First-principles data

A calcium–tantalum defect pair (Ca_Hf–Ta_Hf) in m-HfO2 (lowest-energy configuration for each charge state) was studied in DFT-HSE06 (remark: the supercell may bias an open shell's anisotropy; not checked against measurements), where its Fermi level above E_V at which the stable charge state changes between -1 and -2, for a hydrostatic volume change of -1.5% equals 5.087 eV, its Fermi level above E_V at which the stable charge state changes between -1 and -2, for a hydrostatic volume change of +1.5% equals 4.982 eV, its (-1/-2) charge transition level above the VBM at -2% biaxial strain in the (001) plane equals 5.196 eV, its (-1/-2) charge transition level above the VBM at +2% biaxial strain in the (001) plane equals 4.910 eV, its ε(-1/-2) − E_VBM under [100] uniaxial stress at -1% strain equals 5.078 eV and its ε(-1/-2) − E_VBM under [100] uniaxial stress at +1% strain equals 4.975 eV.
Iron at an interstitial site in As1 Ga1 (lowest-energy configuration for each charge state) was studied in DFT-HSE06, where its Fermi level above E_V at which the stable charge state changes between +2 and +1, for a hydrostatic volume change of -1.5% equals 0.147 eV, its Fermi level above E_V at which the stable charge state changes between +2 and +1, for a hydrostatic volume change of +1.5% equals 0.255 eV, its ε(+2/+1) − E_VBM at -2% (001) biaxial strain, lowest-energy orientation equals 0.040 eV, its ε(+2/+1) − E_VBM at +2% (001) biaxial strain, lowest-energy orientation equals 0.138 eV, its ε(+2/+1) − E_VBM for the lowest-energy orientation under [110] uniaxial stress at -1% strain equals 0.121 eV and its ε(+2/+1) − E_VBM for the lowest-energy orientation under [110] uniaxial stress at +1% strain equals 0.186 eV.